{"compound": "barium hexafluorotitanate", "space_group": "R3̄m, rhombohedral", "method": "DFT (r2SCAN)", "theoretical density [g/cc]": 4.355, "mean nearest-neighbour distance [angstrom]": 1.989, "a-axis length [angstrom]": 7.396, "length of lattice vector c [angstrom]": 7.224, "average nearest-neighbor distance at the 6-coordinate Ti site [angstrom]": 1.876, "observed": "a = 7.368, c = 7.252 Å (BaSiF6 type)"}
{"compound": "InGaAlSb₃", "space_group": "I4mm, tetragonal", "method": "DFT (r2SCAN)", "theoretical density [g/cc]": 5.870, "mean nearest-neighbour distance [angstrom]": 2.748, "a-axis length [angstrom]": 3.924, "length of lattice vector c [angstrom]": 21.19, "average nearest-neighbor distance at the 5-coordinate Sb site [angstrom]": 2.860}